First-principles data

| Formula | Space group | Functional | ΔHf [eV atom⁻¹] |
|---|---|---|---|
| LaScTa₂O₈ | C2 | DFT-PBE | -3.2 |